When Pd₄Zn₂InSn (space group #123) is calculated with DFT-r2SCAN, the density of states within about 0.2 eV of the Fermi level is 0.332 states/eV per atom.
We ran DFT-r2SCAN on Hf₂WPt (space group #225) and found that its density of states within about 0.2 eV of the Fermi level is 0.229 states/eV per atom, its mean Fermi velocity is 4.474 10⁵ m/s, its Drude plasma energy (mean over directions) is 2.922 eV and its resistivity times mean free path, ρλ (mean over directions) is 31.33 10⁻¹⁶ Ω m².
When La₂PtTe (space group #166) is calculated with DFT-HSE06, the density of states within about 0.2 eV of the Fermi level is 0.324 states/eV per atom and the mean Fermi velocity is 2.684 10⁵ m/s.
When Mg₂Pd₃Si (space group #166) is calculated with SG4, the density of states within about 0.2 eV of the Fermi level is 0.207 states/eV per atom.
We ran DFT-HSE06 on ZrTaZn₄ (space group #216) and found that its density of states within about 0.2 eV of the Fermi level is 0.671 states/eV per atom.
We ran HSE03 on Ba₂TaSnO₆ (space group #123) and found that its density of states within about 0.2 eV of the Fermi level is 0.082 states/eV per atom.
When ScCuSi (space group #194) (biaxially strained by -1.6% in the (0001) plane) is calculated with DFT-r2SCAN, the density of states within about 0.2 eV of the Fermi level is 0.427 states/eV per atom, the energy relative to the unstrained cell is 6.025 meV/atom and the mean in-plane stress, positive in tension is -3.716 GPa.
We ran MS-PBEl on CaPdGa₆ (space group #123) (in the CaPdAl₆ lattice) and found that its density of states within about 0.2 eV of the Fermi level is 0.310 states/eV per atom.